Computed values

β-silicon nitride, starting from the P63 structure by DFT (PBEsol) -> ΔE relative to P63/m 0.00 meV per atom
gamma-germanium nitride (Fd-3m) by DFT (PBE) (remark: doubtful) -> ΔE relative to P63/m 72.96 meV per atom